Calculated properties

1. Pd6Sr2Sb [C2/m]: r²SCAN distance between the nearest palladium and antimony atoms 2.62 angstrom, distance between the nearest strontium and palladium atoms 3.04 angstrom
2. TiRb2Se3 [Cmcm]: r2SCAN+rVV10 distance between the nearest titanium and selenium atoms 2.35 angstrom, distance between the nearest rubidium and selenium atoms 3.41 angstrom